Simulation summary

crystal  space group  theory  result  observed
KLuCr2O8  P-3m1  r2SCAN shifted to the HSE06 gap  n(0) 1.94; high-frequency relative permittivity 3.76; refractive index n (λ = 589 nm) 2.02; optical birefringence (λ → ∞) 0.029; birefringence at a wavelength of 589 nm 0.022; Abbe no. 16  -
CrPS3  Pnma, No. 62  r2SCAN+rVV10 shifted to the HSE06 gap  n(0) 2.90; high-frequency relative permittivity 8.40; refractive index n (λ = 589 nm) 3.30; optical birefringence (λ → ∞) 0.202; birefringence at a wavelength of 589 nm 0.342; lowest photon energy with direct absorption coefficient α_dir ≥ 1 μm⁻¹ 1.52 eV  -
Bi2Au3RbCs2  R-3m, No. 166  r2SCAN+rVV10 shifted to the HSE06 gap  n(0) 3.04; high-frequency relative permittivity 9.24; refractive index n (λ = 589 nm) 4.37; optical birefringence (λ → ∞) 0.167; birefringence at a wavelength of 589 nm 0.153; lowest photon energy with direct absorption coefficient α_dir ≥ 1 μm⁻¹ 1.89 eV  -
RbCuAsCl6  C2  r2SCAN+rVV10 shifted to the HSE06 gap  n(0) 1.89; high-frequency relative permittivity 3.56; refractive index n (λ = 589 nm) 1.99; optical birefringence (λ → ∞) 0.092; birefringence at a wavelength of 589 nm 0.115; lowest photon energy with direct absorption coefficient α_dir ≥ 1 μm⁻¹ 2.21 eV  -
RbZnAuSe2  Cmme  r2SCAN+rVV10 shifted to the HSE06 gap  n(0) 2.40; high-frequency relative permittivity 5.76; refractive index n (λ = 589 nm) 2.58; optical birefringence (λ → ∞) 0.168; birefringence at a wavelength of 589 nm 0.273; lowest photon energy with direct absorption coefficient α_dir ≥ 1 μm⁻¹ 2.80 eV  -
Sr4SeS3  Pm-3m, No. 221  r2SCAN+rVV10 shifted to the HSE06 gap  n(0) 2.10; high-frequency relative permittivity 4.41; refractive index n (λ = 589 nm) 2.19; Abbe no. 17; lowest photon energy with direct absorption coefficient α_dir ≥ 1 μm⁻¹ 3.83 eV; computed E_onset − E_g 0.49 eV  -
Er3LaS6  P21/m, No. 11  r2SCAN shifted to the HSE06 gap  n(0) 2.49; high-frequency relative permittivity 6.18; refractive index n (λ = 589 nm) 2.65; optical birefringence (λ → ∞) 0.022; birefringence at a wavelength of 589 nm 0.027; lowest photon energy with direct absorption coefficient α_dir ≥ 1 μm⁻¹ 2.58 eV  -
MnZn3O4  I-42m, No. 121  r2SCAN+U shifted to the HSE06 gap  n(0) 2.00; high-frequency relative permittivity 4.00; refractive index n (λ = 589 nm) 2.15; optical birefringence (λ → ∞) 0.008; birefringence at a wavelength of 589 nm 0.075; lowest photon energy with direct absorption coefficient α_dir ≥ 1 μm⁻¹ 1.80 eV  -
Sr2TeF2  I4/mmm, No. 139  r2SCAN shifted to the HSE06 gap  n(0) 2.06; high-frequency relative permittivity 4.26; refractive index n (λ = 589 nm) 2.16; optical birefringence (λ → ∞) 0.130; birefringence at a wavelength of 589 nm 0.176; Abbe no. 15  -
Tm2CuS2O14Te2  P-1, No. 2  r2SCAN shifted to the HSE06 gap  n(0) 1.78; high-frequency relative permittivity 3.16; refractive index n (λ = 589 nm) 1.80; optical birefringence (λ → ∞) 0.086; birefringence at a wavelength of 589 nm 0.095; Abbe no. 57  -
Eu7H12Cl2  P-6, No. 174  r2SCAN shifted to the HSE06 gap  n(0) 2.29; high-frequency relative permittivity 5.24; refractive index n (λ = 589 nm) 2.70; optical birefringence (λ → ∞) 0.030; birefringence at a wavelength of 589 nm 0.048; lowest photon energy with direct absorption coefficient α_dir ≥ 1 μm⁻¹ 2.33 eV  -
ScNiON  P4/mmm, No. 123  r2SCAN shifted to the HSE06 gap  n(0) 2.65; high-frequency relative permittivity 7.03; refractive index n (λ = 589 nm) 2.89; optical birefringence (λ → ∞) 0.083; birefringence at a wavelength of 589 nm 0.171; lowest photon energy with direct absorption coefficient α_dir ≥ 1 μm⁻¹ 2.52 eV  -
WCoSr2O6  C2/m, No. 12  r2SCAN+U shifted to the HSE06 gap  n(0) 2.15; high-frequency relative permittivity 4.62; refractive index n (λ = 589 nm) 2.23; optical birefringence (λ → ∞) 0.012; birefringence at a wavelength of 589 nm 0.013; Abbe no. 19  -
CuInHfS3  P21/m  r2SCAN shifted to the HSE06 gap  n(0) 2.94; high-frequency relative permittivity 8.66; refractive index n (λ = 589 nm) 3.38; optical birefringence (λ → ∞) 0.179; birefringence at a wavelength of 589 nm 0.314; lowest photon energy with direct absorption coefficient α_dir ≥ 1 μm⁻¹ 1.76 eV  -
Gd2Ti2O7  C2/m  r2SCAN shifted to the HSE06 gap  n(0) 1.93; high-frequency relative permittivity 3.74; refractive index n (λ = 589 nm) 1.97; optical birefringence (λ → ∞) 0.018; birefringence at a wavelength of 589 nm 0.020; Abbe no. 34  Gd2Ti2O7 (Fd-3m): refractive index = 2.34 (film, approximate)
Ca5PuN4  C2/m  r2SCAN shifted to the HSE06 gap  n(0) 2.93; high-frequency relative permittivity 8.56; refractive index n (λ = 589 nm) 2.61; optical birefringence (λ → ∞) 0.473; birefringence at a wavelength of 589 nm 0.678; lowest photon energy with direct absorption coefficient α_dir ≥ 1 μm⁻¹ 1.03 eV  -
Sr6Fe5O15  P1  r2SCAN+U shifted to the HSE06 gap  n(0) 2.20; high-frequency relative permittivity 4.86; refractive index n (λ = 589 nm) 2.33; optical birefringence (λ → ∞) 0.249; birefringence at a wavelength of 589 nm 0.462; lowest photon energy with direct absorption coefficient α_dir ≥ 1 μm⁻¹ 1.93 eV  -
Bi3SCl7  P3m1, No. 156  r2SCAN+rVV10 shifted to the HSE06 gap  n(0) 2.20; high-frequency relative permittivity 4.84; refractive index n (λ = 589 nm) 2.31; optical birefringence (λ → ∞) 0.103; birefringence at a wavelength of 589 nm 0.121; Abbe no. 15  -
Sc2SeO6  P321  r2SCAN shifted to the HSE06 gap  n(0) 1.98; high-frequency relative permittivity 3.91; refractive index n (λ = 589 nm) 2.01; optical birefringence (λ → ∞) 0.026; birefringence at a wavelength of 589 nm 0.029; Abbe no. 39  -
NpCaO2Br  P21/m, No. 11  r2SCAN shifted to the HSE06 gap  n(0) 2.01; high-frequency relative permittivity 4.05; refractive index n (λ = 589 nm) 2.15; optical birefringence (λ → ∞) 0.069; birefringence at a wavelength of 589 nm 0.113; lowest photon energy with direct absorption coefficient α_dir ≥ 1 μm⁻¹ 2.41 eV  -
C11H23Cl2NSi2Ti  P-1, No. 2  r2SCAN+rVV10 shifted to the HSE06 gap  n(0) 1.74; high-frequency relative permittivity 3.02; refractive index n (λ = 589 nm) 1.78; optical birefringence (λ → ∞) 0.046; birefringence at a wavelength of 589 nm 0.058; Abbe no. 22  -
Sr4NaSb3O12  P21/c, No. 14  r2SCAN shifted to the HSE06 gap  n(0) 1.88; high-frequency relative permittivity 3.55; refractive index n (λ = 589 nm) 1.92; optical birefringence (λ → ∞) 0.008; birefringence at a wavelength of 589 nm 0.009; Abbe no. 37  -
V11AlSr2O22  Amm2, No. 38  r2SCAN+U shifted to the HSE06 gap  n(0) 2.82; high-frequency relative permittivity 7.94; refractive index n (λ = 589 nm) 2.21; optical birefringence (λ → ∞) 0.357; birefringence at a wavelength of 589 nm 0.833; lowest photon energy with direct absorption coefficient α_dir ≥ 1 μm⁻¹ 1.34 eV  -
LiCePO  P4/nmm  r2SCAN shifted to the HSE06 gap  n(0) 4.40; high-frequency relative permittivity 19.4; refractive index n (λ = 589 nm) 2.15; optical birefringence (λ → ∞) 0.734; birefringence at a wavelength of 589 nm 0.257; lowest photon energy with direct absorption coefficient α_dir ≥ 1 μm⁻¹ 0.53 eV  -
Na3AsS3  P213, No. 198  r2SCAN shifted to the HSE06 gap  n(0) 2.13; high-frequency relative permittivity 4.54; refractive index n (λ = 589 nm) 2.24; Abbe no. 13; lowest photon energy with direct absorption coefficient α_dir ≥ 1 μm⁻¹ 3.52 eV; computed E_onset − E_g 0.09 eV  -
Ga3Sn5F19  I4cm  r2SCAN shifted to the HSE06 gap  n(0) 1.69; high-frequency relative permittivity 2.84; refractive index n (λ = 589 nm) 1.72; optical birefringence (λ → ∞) 0.036; birefringence at a wavelength of 589 nm 0.040; Abbe no. 32  -
FeCO3  C2/c, No. 15  r2SCAN+U shifted to the HSE06 gap  n(0) 1.80; high-frequency relative permittivity 3.24; refractive index n (λ = 589 nm) 1.83; optical birefringence (λ → ∞) 0.224; birefringence at a wavelength of 589 nm 0.240; Abbe no. 41  FeCO3 (siderite, R-3c): refractive index = 1.79 (at 589 nm, mean of principal indices), size of the birefringence = 0.242 (at 589 nm)
MnMgF5  P-1, No. 2  r2SCAN+U shifted to the HSE06 gap  n(0) 1.47; high-frequency relative permittivity 2.16; refractive index n (λ = 589 nm) 1.48; optical birefringence (λ → ∞) 0.091; birefringence at a wavelength of 589 nm 0.097; Abbe no. 53  -
CaSO3  P21/m, No. 11  r2SCAN shifted to the HSE06 gap  n(0) 1.78; high-frequency relative permittivity 3.18; refractive index n (λ = 589 nm) 1.80; optical birefringence (λ → ∞) 0.110; birefringence at a wavelength of 589 nm 0.116; Abbe no. 51  -
C6H10O6  C2, No. 5  r2SCAN+rVV10 shifted to the HSE06 gap  n(0) 1.55; high-frequency relative permittivity 2.41; refractive index n (λ = 589 nm) 1.56; optical birefringence (λ → ∞) 0.020; birefringence at a wavelength of 589 nm 0.022; Abbe no. 68  -
TaAlCa2O6  C2/m, No. 12  r2SCAN shifted to the HSE06 gap  n(0) 1.97; high-frequency relative permittivity 3.88; refractive index n (λ = 589 nm) 2.00; optical birefringence (λ → ∞) 0.018; birefringence at a wavelength of 589 nm 0.019; Abbe no. 39  -
Na2Mg(SeO4)2·2H2O  P-1  r2SCAN shifted to the HSE06 gap  n(0) 1.62; high-frequency relative permittivity 2.64; refractive index n (λ = 589 nm) 1.64; optical birefringence (λ → ∞) 0.037; birefringence at a wavelength of 589 nm 0.038; Abbe no. 59  -